First-principles data

- α-cristobalite SiO2(101) with 4.9 single silanols per nm², band of the antisymmetric N-C stretch of CH3 bonded to N (mixed with the rock of CH3 bonded to N; 3 modes per cell) at the reacting site after the step O-H* + Mo(NMe2)4 → O-Mo(NMe2)3* + HNMe2, 1.6 nm² cell: r2SCAN+rVV10 (remark: such values missed their lab check in r2SCAN+rVV10; the product may have lower forms) ω_harm (lowest mode of the band) 1152 cm-1, ω_harm (highest mode of the band) 1176 cm-1